DFT results

triclinic C28H28CuN2O8 [P-1] was studied in r2SCAN+rVV10, where its elastic tensor component C11 equals 14.2 GPa, its elastic tensor component C12 equals 6.8 GPa, its elastic tensor component C13 equals 8.6 GPa, its elastic tensor component C22 equals 31.2 GPa, its elastic tensor component C23 equals 7.2 GPa and its elastic tensor component C33 equals 25.9 GPa. Within r²SCAN, Ca2NiPt2 [Immm] is found to have an elastic tensor component C44 of 26.9 GPa, an elastic tensor component C55 of 21.5 GPa and an elastic tensor component C66 of 55.7 GPa. Mg3Pd4Bi [R-3m] was studied in r²SCAN, where its elastic tensor component C11 equals 161 GPa, its elastic tensor component C12 equals 73.7 GPa, its elastic tensor component C13 equals 77.0 GPa, its elastic tensor component C33 equals 146 GPa, its elastic tensor component C44 equals 29.5 GPa and its elastic tensor component C14 equals -19.2 GPa. Within r²SCAN, X2-erbium monosilicate is found to have an elastic tensor component C11 of 233 GPa, an elastic tensor component C12 of 62.7 GPa, an elastic tensor component C13 of 81.5 GPa, an elastic tensor component C22 of 188 GPa, an elastic tensor component C23 of 13.2 GPa and an elastic tensor component C33 of 198 GPa.